{"formula": "BaMgTi2O6", "sg": "No. 146", "xc": "r2SCAN", "formation energy [eV/atom]": -3.19}
{"formula": "boron iodide (BI3)", "sg": "No. 176", "xc": "r2SCAN+rVV10", "formation energy [eV/atom]": -0.07, "lab value": "formation enthalpy = -11.3 kcal/mol (hydrolysis solution calorimetry)"}
{"formula": "BiNi3S3", "sg": "No. 5", "xc": "r2SCAN", "formation energy [eV/atom]": -0.34}
{"formula": "La2C2S", "sg": "C2/m", "xc": "PBEsol", "formation energy [eV/atom]": -1.03}
{"formula": "Ca3Y5As4", "sg": "No. 166", "case": "nonmagnetic calculation", "xc": "r2SCAN", "formation energy [eV/atom]": -1.16}
{"formula": "silver tetrabromomercurate (Ag2HgBr4)", "sg": "No. 82", "xc": "r2SCAN", "formation energy [eV/atom]": -0.47}
{"formula": "Sc2(CO3)F4", "sg": "No. 38", "xc": "HSE06", "formation energy [eV/atom]": -3.27}
{"formula": "Ba2PtSn", "sg": "No. 38", "xc": "r2SCAN", "formation energy [eV/atom]": -0.78}